Simulation summary

We ran DFT (r2SCAN) on the V_Si–N complex in nickel monosilicide (space group Pnma) (2 Si and 2 Ni around N, with one Ni hop giving V_Ni + Ni_Si) and found that its lowest of the three local vibrational mode energies of N (host atoms fixed) is 66 meV, its energy quantum of the second-highest of the three localised nitrogen vibrations with the host held fixed is 73 meV and its highest vibrational mode energy ħω of N (host atoms fixed) is 93 meV.